formula & system & theory & remark & O K-edge XANES onset shift (same atom, with defect minus without) [eV] & O K-edge XAS centroid shift vs. the same atom in the defect-free structure [eV] \\
\hline
InGaZnO4 (amorphous, low density, 5.24 g/cm³) & O atom (of a hydroxyl; neighbours Ga at 1.94 Å (which has 4 O), Zn at 2.11 Å (4 O), In at 2.24 Å (6 O); H at 0.974 Å; 0.97 Å from the defect) at interstitial H (charge +1; as a hydroxyl; nearest metals Ga at 2.3 Å, Zn at 2.6 Å, In at 2.6 Å, Zn at 3.1 Å and Zn at 3.4 Å) & r2SCAN with a full core hole & such values missed their lab check; a learned potential made the glass & 2.18 & 0.76 \\